Task: estimate the r2SCAN result for CdMo₃O₁₂Th (space group #176).
Answer: per-axis rms displacement of Cd atoms from equilibrium at 298 K 0.096 Å, per-axis rms displacement of Th atoms from equilibrium at 298 K 0.076 Å, per-axis rms displacement of Mo atoms from equilibrium at 298 K 0.083 Å and per-axis rms displacement of O atoms from equilibrium at 298 K 0.124 Å

Task: estimate the r2SCAN+rVV10 result for PbTe₂ (space group #205).
Answer: per-axis rms displacement of Pb atoms from equilibrium at 298 K 0.197 Å and per-axis rms displacement of Te atoms from equilibrium at 298 K 0.197 Å